Calculated properties

Q: What does DFT (PBEsol) give for Ir2 Y2 Zn1 (#71)?
A: The formation energy is -0.7 eV atom⁻¹.

Task: estimate the PET-OMat-S (machine-learned potential) result for hexagonal FeGe (P6/mmm).
Answer: formation energy -0.1 eV atom⁻¹

Task: estimate the TM result for Cr2 Re1 Ta4 W1 (#25) (remark: doubtful: it includes the strain energy of another functional's geometry).
Answer: formation energy -0.1 eV atom⁻¹

Q: What does DFT (r2SCAN) give for Mg1 N1 Sr2 Zn1 (#123)?
A: The formation energy is -0.4 eV atom⁻¹.

Task: estimate the DFT (LDA) result for Al2 Cr1 Ga2 Ti4 W1 (#10) (superlattice with 2/2 periodicity) (remark: doubtful: it includes the strain energy of another functional's geometry).
Answer: formation energy -0.2 eV atom⁻¹

Q: What does RPA@r2SCAN give for Cd1 Ni1 Pt1 Zr1 (#216) (remark: doubtful: it includes the strain energy of another functional's geometry)?
A: The formation energy is -0.6 eV atom⁻¹.

Task: estimate the WC result for ordered Sn0.5Ge0.5O2 (#65).
Answer: formation energy -1.7 eV atom⁻¹

Q: What does DFT (r2SCAN) give for Bi2 Nb1 O8 Ta1 (#3) (superlattice with 1/1 periodicity)?
A: The formation energy is -2.4 eV atom⁻¹.

Q: What does SevenNet-l3i5 (machine-learned potential) give for Co10 Cu1 Pd1 (#187) (superlattice with 2/2 periodicity)?
A: The formation energy is 0.0 eV atom⁻¹.

Q: What does DFT (PBEsol) give for In1 Sc1 Se1 Te1 (#6) (superlattice with 1/1 periodicity)?
A: The formation energy is -1.0 eV atom⁻¹.

Q: What does WC give for Ti6AlSn (P-6m2) (1 + 1 superlattice) (remark: doubtful: it includes the strain energy of another functional's geometry)?
A: The formation energy is -0.3 eV atom⁻¹.

Q: What does DFT (r2SCAN) give for Hf2RuRh (P4/mmm) (4 + 4 superlattice)?
A: The formation energy is -0.9 eV atom⁻¹.

Q: What does revTPSS give for B82-Zr2Al (#194) (remark: doubtful: it includes the strain energy of another functional's geometry)?
A: The formation energy is -0.4 eV atom⁻¹.

Q: What does PET-OMat-S (machine-learned potential) give for Pd1 V2 (#129)?
A: The formation energy is -0.2 eV atom⁻¹.

Q: What does r2SCAN+rVV10 give for A15 Ti3Pd (remark: doubtful: it includes the strain energy of another functional's geometry)?
A: The formation energy is -0.4 eV atom⁻¹.

Task: estimate the hybrid DFT (HSE06) result for NiRuAl3 (Cmme) (2 + 2 superlattice).
Answer: formation energy -0.7 eV atom⁻¹

Q: What does DFT (r2SCAN) give for NaSmTe2 (R-3m)?
A: The formation energy is -1.5 eV atom⁻¹.

Task: estimate the DFT (r2SCAN) result for Ti3Au (P4/mmm).
Answer: formation energy -0.3 eV atom⁻¹

Q: What does PET-OMat-S (machine-learned potential) give for In2 Sn1 Sr1 Zn1 (#107)?
A: The formation energy is -0.3 eV atom⁻¹.

Q: What does DFT (r2SCAN) give for Nb3 Zn1 (#223)?
A: The formation energy is 0.0 eV atom⁻¹.

Task: estimate the SevenNet-0 (machine-learned potential) result for Mo2NiPt (P2/m) (2 + 2 superlattice).
Answer: formation energy -0.2 eV atom⁻¹

Q: What does DFT (r2SCAN) give for ordered NdCd0.5Hg0.5 (#123) (superlattice with 1/1 periodicity) (remark: doubtful: the cells may be in different spin or electronic states, so their differences needn't come from the stated change)?
A: The formation energy is -0.5 eV atom⁻¹.

Task: estimate the SevenNet-l3i5 (machine-learned potential) result for La2 O2 S1 Te1 (#39) (superlattice with 2/2 periodicity).
Answer: formation energy -2.6 eV atom⁻¹

Task: estimate the hybrid DFT (HSE06) result for F2 Mg1 P2 Sr2 Zn1 (#11) (superlattice with 2/2 periodicity).
Answer: formation energy -2.1 eV atom⁻¹